Computed values

[r2SCAN] SrGe2P2 (P42mc): average partial charge on strontium by Bader partitioning = 1.50 e, average partial charge on germanium by Bader partitioning = 0.33 e, average partial charge on phosphorus by Bader partitioning = -1.08 e
[r2SCAN] PbYb (P4/mmm): average partial charge on ytterbium by Bader partitioning = 1.24 e, average partial charge on lead by Bader partitioning = -1.24 e
[r2SCAN] Ni7Al (Fm-3m): average partial charge on nickel by Bader partitioning = -0.29 e, average partial charge on aluminum by Bader partitioning = 2.06 e
[r2SCAN] In2Pd3CoSe6 (P-3m1): average partial charge on cobalt by Bader partitioning = 0.61 e, average partial charge on palladium by Bader partitioning = 0.03 e, average partial charge on indium by Bader partitioning = 0.80 e, average partial charge on selenium by Bader partitioning = -0.38 e
[r2SCAN] IrNi2Y2 (C2/c): average partial charge on yttrium by Bader partitioning = 1.60 e, average partial charge on nickel by Bader partitioning = -0.74 e, average partial charge on iridium by Bader partitioning = -1.72 e
[r2SCAN] Au2Cu5Rh (I4/mmm): average partial charge on rhodium by Bader partitioning = -0.38 e, average partial charge on copper by Bader partitioning = 0.20 e, average partial charge on gold by Bader partitioning = -0.31 e
[r2SCAN] Sn2MnHf6 (P-62m): average partial charge on hafnium by Bader partitioning = 0.95 e, average partial charge on manganese by Bader partitioning = -2.07 e, average partial charge on tin by Bader partitioning = -1.81 e
[r2SCAN+rVV10] TiY2Te4 (C2/m): average partial charge on yttrium by Bader partitioning = 1.81 e, average partial charge on titanium by Bader partitioning = 1.28 e, average partial charge on tellurium by Bader partitioning = -1.22 e
[r2SCAN] W3NbTa4 (Pmmm): average partial charge on tantalum by Bader partitioning = 0.53 e, average partial charge on niobium by Bader partitioning = 0.25 e, average partial charge on tungsten by Bader partitioning = -0.78 e
[r2SCAN] AgZr2Sc (Pmma): average partial charge on scandium by Bader partitioning = 1.41 e, average partial charge on zirconium by Bader partitioning = 0.03 e, average partial charge on silver by Bader partitioning = -1.41 e
[r2SCAN] FeV4Ti (C2/m): average partial charge on titanium by Bader partitioning = 0.99 e, average partial charge on vanadium by Bader partitioning = 0.07 e, average partial charge on iron by Bader partitioning = -1.28 e
[r2SCAN] Ti4GaC2 (Cmcm): average partial charge on titanium by Bader partitioning = 1.41 e, average partial charge on gallium by Bader partitioning = -1.53 e, average partial charge on carbon by Bader partitioning = -2.06 e
[r2SCAN+rVV10] PbK3Rb3I8 (R-3m): average partial charge on rubidium by Bader partitioning = 0.82 e, average partial charge on potassium by Bader partitioning = 0.83 e, average partial charge on lead by Bader partitioning = 1.02 e, average partial charge on iodine by Bader partitioning = -0.75 e
[r2SCAN+rVV10] Ag2BaSiSe2S2 (C2): average partial charge on silver by Bader partitioning = 0.34 e, average partial charge on barium by Bader partitioning = 1.50 e, average partial charge on silicon by Bader partitioning = 2.48 e, average partial charge on selenium by Bader partitioning = -1.09 e, average partial charge on sulfur by Bader partitioning = -1.24 e
[r2SCAN] TaHfC (P3m1): average partial charge on hafnium by Bader partitioning = 1.43 e, average partial charge on tantalum by Bader partitioning = 0.64 e, average partial charge on carbon by Bader partitioning = -2.07 e
[r2SCAN] NiAl14 (P42/mnm): average partial charge on nickel by Bader partitioning = -1.83 e, average partial charge on aluminum by Bader partitioning = 0.13 e
[r2SCAN] Zn3La2 (Fdd2): average partial charge on lanthanum by Bader partitioning = 1.14 e, average partial charge on zinc by Bader partitioning = -0.76 e
[r2SCAN] Ti2FeCo (P4/mmm): average partial charge on titanium by Bader partitioning = 1.28 e, average partial charge on iron by Bader partitioning = -1.24 e, average partial charge on cobalt by Bader partitioning = -1.32 e
[r2SCAN] Mn2Ge (I4/mmm): average partial charge on manganese by Bader partitioning = 0.47 e, average partial charge on germanium by Bader partitioning = -0.95 e
[r2SCAN] Hf4SiN2 (Cmcm): average partial charge on hafnium by Bader partitioning = 1.49 e, average partial charge on silicon by Bader partitioning = -1.97 e, average partial charge on nitrogen by Bader partitioning = -1.98 e
[r2SCAN] PdRhZr4 (P4/mmm): average partial charge on rhodium by Bader partitioning = -1.70 e, average partial charge on palladium by Bader partitioning = -1.52 e
[r2SCAN] GaZnTi4N2 (P-6m2): average partial charge on titanium by Bader partitioning = 1.45 e, average partial charge on zinc by Bader partitioning = -0.96 e, average partial charge on gallium by Bader partitioning = -1.00 e, average partial charge on nitrogen by Bader partitioning = -1.91 e
[r2SCAN] ZnAu6Sc2 (P42/mnm): average partial charge on scandium by Bader partitioning = 1.70 e, average partial charge on gold by Bader partitioning = -0.65 e, average partial charge on zinc by Bader partitioning = 0.51 e
[r2SCAN] ZnLiRbH4 (P21/m): average partial charge on rubidium by Bader partitioning = 0.81 e, average partial charge on lithium by Bader partitioning = 0.89 e, average partial charge on zinc by Bader partitioning = 0.60 e, average partial charge on hydrogen by Bader partitioning = -0.58 e
[r2SCAN] CoMnB (Pmma): average partial charge on manganese by Bader partitioning = 0.79 e, average partial charge on cobalt by Bader partitioning = -0.11 e, average partial charge on boron by Bader partitioning = -0.67 e
[r2SCAN] Ta3Zr4 (I4/mmm): average partial charge on zirconium by Bader partitioning = 0.54 e, average partial charge on tantalum by Bader partitioning = -0.72 e
[r2SCAN] Hf3Y2Ge4 (P41212): average partial charge on yttrium by Bader partitioning = 1.58 e, average partial charge on hafnium by Bader partitioning = 1.26 e, average partial charge on germanium by Bader partitioning = -1.74 e
[r2SCAN] Au3Ag2Mg4 (C2/m): average partial charge on magnesium by Bader partitioning = 1.59 e, average partial charge on silver by Bader partitioning = -0.80 e, average partial charge on gold by Bader partitioning = -1.59 e
[r2SCAN] Ni5Co (Amm2): average partial charge on cobalt by Bader partitioning = 0.19 e, average partial charge on nickel by Bader partitioning = -0.04 e
[r2SCAN] Ti3InS6 (R-3): average partial charge on indium by Bader partitioning = 0.82 e, average partial charge on titanium by Bader partitioning = 1.82 e, average partial charge on sulfur by Bader partitioning = -1.05 e
[r2SCAN+rVV10] C13H13NO6 (P-1): average partial charge on carbon by Bader partitioning = 0.33 e, average partial charge on hydrogen by Bader partitioning = 0.08 e, average partial charge on oxygen by Bader partitioning = -0.96 e, average partial charge on nitrogen by Bader partitioning = 0.36 e
[r2SCAN] ordered Ba0.5Ca0.5Sn2 (F-43m): average partial charge on barium by Bader partitioning = 1.12 e, average partial charge on calcium by Bader partitioning = 1.36 e, average partial charge on tin by Bader partitioning = -0.62 e